| crystal | symmetry | system | method | remark | result |
|---|---|---|---|---|---|
| rhombohedral Ag3CuF8 | #166 | at 300 kelvin | r²SCAN | metallic, and in good metals electrons carry most of the heat; the lattice part leaves out scattering by electrons, so may be too high | κL,a 2.3 W/mK; κ_lat (b axis) 2.3 W/mK; c-axis lattice thermal conductivity 3.1 W/mK |
| orthorhombic Cs3TaSe4 | #62 | - | r²SCAN+rVV10 | - | r.m.s. amplitude of vibration of cesium parallel to the a axis at 298 K 0.172 Å; rms displacement u_rms of Cs along [010] at T = 298 K 0.209 Å; √⟨u_c²⟩ of Cs at 298 K 0.170 Å; r.m.s. amplitude of vibration of tantalum parallel to the a axis at 298 K 0.127 Å; rms displacement u_rms of Ta along [010] at T = 298 K 0.158 Å; √⟨u_c²⟩ of Ta at 298 K 0.126 Å |